First-principles data

| Formula | Space group | System | Method | Remark | Result |
|---|---|---|---|---|---|
| CuAl2 | I4/mcm | random distribution of Mg on the Al sublattice, 6.2 per 100 lattice sites, or 9% of the Al sites | DFT-PBEsol | - | theoretical density 4.41 g/cm3; ΔV/V0 vs. the defect-free crystal with equal site count (uncertainty ≥ 0.5 percentage points) 1.4 % |
| amorphous In-Zn-O with In:Zn = 1:2 | - | O atom (bonded to 3 In and 1 Zn at 2.03 to 2.24 Å), defect-free, quenched sample 3 | DFT-r2SCAN | such values missed their lab check; a learned potential made the glass | ¹⁷O NMR quadrupolar coupling parameter C_Q -2.61 MHz; asymmetry parameter η of the electric field gradient tensor 0.58 |